Simulation summary

Compound & Symmetry & Functional & Result \\
\hline
orthorhombic Ru3Al2B2 & Cmmm & r²SCAN & imaginary part of the interband dielectric function at 0.5 eV 39; imaginary part of the interband dielectric function at 0.75 eV 27; imaginary part of the interband dielectric function at 1 eV 24; imaginary part of the interband dielectric function at 1.25 eV 21; imaginary part of the interband dielectric function at 1.5 eV 16; imaginary part of the interband dielectric function at 2 eV 16 \\
monoclinic HfZr2Ni3PdAs4 & Pm & r²SCAN & formation energy from the elements -0.83 eV/atom \\
Ni3Zn7 & C2/m & r²SCAN & width of the photon-energy range with hyperbolic dispersion 0.00 eV; mean imaginary part of the interband dielectric function from 800 to 2500 nm 20 \\
trigonal ordered Rb0.5Na0.5BH4 & P3m1 & r²SCAN & minimum boron–hydrogen bond distance d_min 1.22 Å; minimum sodium–hydrogen bond distance d_min 2.43 Å; minimum rubidium–hydrogen bond distance d_min 2.78 Å \\
monoclinic Cs2OsS4 & P2_1/m & r2SCAN+rVV10 & electron DOS effective mass 5.6 m_0; NC (300 K) 3.3e+20 cm⁻³; gap to the next-higher conduction band in the same spin channel 0.00 eV; valence-band hole effective mass 13 m_0; mh* (DOS) 11 m_0; valence-band effective DOS at 300 K 8.7e+20 cm⁻³ \\
cubic AuBiSb & P2_13 & r2SCAN+rVV10 & Au 5d partial density of states at the Fermi level per eV per Au atom 0.15; Bi 6s partial density of states at the Fermi level per eV per Bi atom 0.048; Bi 6p partial density of states at the Fermi level per eV per Bi atom 0.43; Sb 5s partial density of states at the Fermi level per eV per Sb atom 0.054; Sb 5p partial density of states at the Fermi level per eV per Sb atom 0.57 \\
YIr2Si4 & Pnma & r²SCAN & colour parameter L* 71; CIE a* -1; b* (CIELAB color) -1; C* (CIELAB color) 1 \\
orthorhombic Sr2Pt5Ge4 & Fmmm & r²SCAN & abs. cross section per particle volume (small sphere in water, 400–700 nm) 20 μm²/μm³; abs. cross section per particle volume (small sphere in water, 700–1350 nm) 6.1 μm²/μm³ \\
tetragonal CoTaNbO6 & P4_2nm & r2SCAN+U & formation energy from the elements -2.73 eV/atom \\
tetragonal Cs2HgCl2F2 & I4/mmm & r2SCAN + spin-orbit coupling & energy separation of the spin-split valence bands 0.00 meV; valence-band spin-splitting coefficient α 0.00 eV Å; CB spin splitting 0.00 meV; CB spin-splitting coefficient α 0.00 eV Å \\
orthorhombic Cu3TaSe2S2 & Cmm2 & r²SCAN & electron band mass 1.20 m_0 \\
cubic BaCaZnSn & F-43m & r²SCAN & average Bader volume per Ba atom 28.6 Å^3; average Bader volume per Ca atom 17.2 Å^3; average Bader volume per Zn atom 32.5 Å^3; average Bader volume per Sn atom 49.4 Å^3 \\
Ca2PdZn3Ge4 & P-4m2 & r²SCAN & number of electrons in occupied 4d states per Pd atom 9.4; occupied Pd 4d band center relative to the Fermi level -3.28 eV; number of electrons in occupied 3d states per Zn atom 9.9; occupied Zn 3d band center relative to the Fermi level -7.77 eV; number of electrons in occupied 4s states per Ge atom 1.7; occupied Ge 4s band center relative to the Fermi level -8.63 eV \\
orthorhombic CePtSn & Pnma & r²SCAN & volume scaling exponent of the magnetic moment 0.80; inverse volume compressibility 98.4 GPa \\
Na2AgCuCl4 & Pmn21 & r2SCAN+rVV10 & number of electrons in occupied 4d states per Ag atom 9.9; centre of gravity of the occupied Ag 4d states with respect to the top of the valence band -3.11 eV; number of electrons in occupied 3d states per Cu atom 9.8; centre of gravity of the occupied Cu 3d states with respect to the top of the valence band -0.60 eV; number of electrons in occupied 3p states per Cl atom 5.7; centre of gravity of the occupied Cl 3p states with respect to the top of the valence band -4.05 eV \\
monoclinic AgBi2O3F & P2_1/m & r2SCAN+rVV10 shifted to the HSE06 gap & refractive index at 589 nm for light polarized at 31° to a 2.31; n(589 nm) at 20° from c 2.42; RI at 589 nm (along b) 2.48 \\
cubic Tm3Ni6Si2 & Im-3m & r²SCAN & Tm 5d partial density of states at the Fermi level per eV per Tm atom 0.19; Ni 3d partial density of states at the Fermi level per eV per Ni atom 0.25; Si 3p partial density of states at the Fermi level per eV per Si atom 0.27 \\
tetragonal Sc2Pd2Bi & P4/mbm & r²SCAN & number of electrons in occupied 6p states per Bi atom 3.6; occupied Bi 6p band center relative to the Fermi level -3.47 eV \\
La2GaP & Cmcm & r2SCAN+rVV10 & unscreened free-carrier plasma energy ħω_p 2.25 eV; minimum unscreened plasma energy over polarizations 0.65 eV; lowest plasmon frequency 12.53 eV; solar absorptivity of the opaque material 59 %; luminous transmittance of a 10 nm thick film 35 %; width of the photon-energy range with hyperbolic dispersion 0.00 eV \\
tetragonal V2Ru3Zn & P4/mmm & r²SCAN & imaginary part of the interband dielectric function at 3 eV 29; imaginary part of the interband dielectric function at 5 eV 11 \\
TiPt & Pnma & r²SCAN & DOS at the Fermi level (SOC included) 0.53 per eV per atom; cohesive energy Ec including the spin-orbit interaction 5.90 eV/atom \\
orthorhombic Ba2LaCu2CoO7 & Pmmm & r2SCAN+U & hydrostatic pressure coefficient of the energy gap -12.6 meV/GPa; calculated slope of Eg versus the natural logarithm of volume 1.47 eV; calculated volume deformation potential of the minimum direct band gap -1.84 eV; volume scaling exponent of the magnetic moment 0.10; inverse volume compressibility 116 GPa \\
ScRhIn & Pnma & r²SCAN & plasma energy 3.41 eV; Fermi velocity vF (rms) 4.84 ×10⁵ m/s; interconnect figure of merit ρλ 21.3 ×10⁻¹⁶ Ω m²; minimum unscreened plasma frequency 2.34 eV; largest principal plasma frequency 4.63 eV; ρ0λ along the best axis 12.3 ×10⁻¹⁶ Ω m² \\
cubic Ac2U2O7 & Fd-3m & r2SCAN+U & maximum spin moment within an atomic sphere 1.66 μ_B; mean spin splitting ⟨ΔEs⟩ of the filled bands (topmost 1 eV) 0.026 eV; avg. spin splitting (CBM to CBM + 1 eV) 0.029 eV; ΔE (lowest non-altermagnetic order minus lowest altermagnetic order) 0.0 meV per magnetic atom \\